DFT results

r²SCAN on HSE06 geometries run on α-quartz GeO2, Mg_Ge, charge +1, spin 3/2, about C2 symmetry, nucleus: Ge with 4 O at 1.73 to 1.75 Å, 4.03 Å from the atom with the most spin, mean of 2 alike (remark: a lower, rearranged state exists; the ground state is unsure) finished: germanium-73 quadrupole coupling constant (QCC) = 10.5 MHz, net unpaired spin inside the atomic Voronoi polyhedron = -0.007 electrons